formula, symmetry, case, functional, electronic density of states near the Fermi level (within about 0.4 eV) [states/eV per atom]
rhombohedral Nb2V3Fe, "R-3m, #166", "Os-for-Fe substitution (Os_Fe), 1 in 4", MS-B86bl, 0.966